| compound | symmetry | functional | static index of refraction (electronic only) | ε∞ | n at 589 nm | long-wavelength refractive-index anisotropy | birefringence (λ = 589 nm) | Abbe coefficient |
|---|---|---|---|---|---|---|---|---|
| Rb2PbCl4F2 | No. 12 | r2SCAN+rVV10 shifted to the HSE06 gap | 1.75 | 3.06 | 1.80 | 0.158 | 0.198 | 19 |
| C12H16Br2N2Na2O7S2 | No. 5 | r2SCAN+rVV10 shifted to the HSE06 gap | 1.72 | 2.97 | 1.75 | 0.072 | 0.080 | 31 |